{"compound": "Rh3BSb(10-11) surface", "space_group": "P63/m, #176", "method": "r²SCAN", "vacuum work function [eV]": 4.60}
{"compound": "Ta2NiAs(012) surface", "space_group": "P21/m, #11", "method": "the study of adsorption in HSE06 (starting from r2SCAN's structures)", "E_ads(H) from HSE06 [eV]": -1.109}
{"compound": "Ir4CuB3", "space_group": "Pmmm, #47", "method": "r²SCAN", "mass density [g/cm^3]": 15.92, "energy relative to competing phases [meV atom⁻¹]": 8, "E_coh [eV per atom]": 6.59, "density of states at the Fermi level [per eV per atom]": 0.31}
{"compound": "ScMoO4", "space_group": "Pbcn, #60", "method": "r2SCAN+U", "calculated band gap [eV]": 1.11}
{"compound": "InSn2As", "space_group": "I-42d", "system": "(114) surface", "method": "r2SCAN+rVV10", "surface energy per unit area [J m-2]": 0.65}
{"compound": "Ni2InGe(101) surface", "space_group": "P21/m, #11", "system": "spin polarisation off", "method": "r²SCAN", "vacuum work function [eV]": 4.22}
{"compound": "MgSc2S4 (magnesium scandium sulfide)", "space_group": "Fd-3m, #227", "system": "(100) surface plane", "method": "r2SCAN+rVV10", "remark": "may be polar", "surface energy per unit area [J m-2]": 1.02}
{"compound": "SrAg9Zn2", "space_group": "I41/amd", "system": "(321) surface", "method": "r²SCAN", "surface energy per unit area [J m-2]": 0.91}
{"compound": "Bi8Ga16SeS31", "space_group": "P1", "method": "r2SCANh", "cell volume per atom [Å^3/atom]": 25.0}
{"compound": "Sc4GeS2", "space_group": "R-3m, #166", "method": "r²SCAN", "total magnetic moment per atom [μB per atom]": 0.21}
{"compound": "ordered CdSnSb1.5P0.5", "space_group": "C2, #5", "method": "r2SCAN+rVV10", "cell volume per atom [Å^3/atom]": 31.8}
{"compound": "K2Pb2Ge2O7", "space_group": "P-3, #147", "method": "r²SCAN", "G-modulus [GPa]": 24, "tensile modulus [GPa]": 61}